Computed values

r²SCAN+rVV10 gives Bi2 adsorbed on single-layer 1T-PtSe₂ (energetically best arrangement flat on the substrate) a shortest Bi-Bi distance in the cluster of 2.76 Å, a shortest interatomic distance to Se in the surface of 2.78 Å, a Q_Bader of the cluster of 0.41 e, a cluster net spin magnetic moment from Hirshfeld analysis of 0.0 μ_B and an adhesion energy of the cluster to the support, without cluster relaxation energy (positive = attractive) of 0.69 eV. r²SCAN+rVV10 gives Bi6 cluster on defective freestanding 1L-MoS₂, with 1 of every 16 top-face S atoms missing (energetically best arrangement flat on the substrate) (remark: the flat form isn't level) a shortest Bi-Bi distance in the cluster of 2.86 Å, a shortest interatomic distance to S in the surface of 2.86 Å, a Q_Bader of the cluster of 0.86 e, a cluster net spin magnetic moment from Hirshfeld analysis of 0.7 μ_B and an adhesion energy of the cluster to the support, without cluster relaxation energy (positive = attractive) of 1.89 eV. r²SCAN+rVV10 gives Bi_5 cluster on the bare buckled-dimer Ge(100) surface in its p(2×2) cell (energetically best arrangement flat on the substrate) a shortest Bi-Bi distance in the cluster of 2.98 Å, a shortest interatomic distance to Ge in the surface of 2.71 Å, a Q_Bader of the cluster of 0.36 e, a cluster net spin magnetic moment from Hirshfeld analysis of 0.7 μ_B and an adhesion energy of the cluster to the support, without cluster relaxation energy (positive = attractive) of 7.59 eV. r²SCAN+rVV10 predicts that Bi_n (n = 2) on bare rutile-phase TiO₂(110) (energetically best arrangement flat on the substrate) (remark: depends on the slab's thickness) has a shortest Bi-Bi distance in the cluster of 2.77 Å, a shortest interatomic distance to O in the surface of 2.22 Å, a Q_Bader of the cluster of 0.42 e, a cluster net spin magnetic moment from Hirshfeld analysis of 0.0 μ_B and an adhesion energy of the cluster to the support, without cluster relaxation energy (positive = attractive) of 1.14 eV.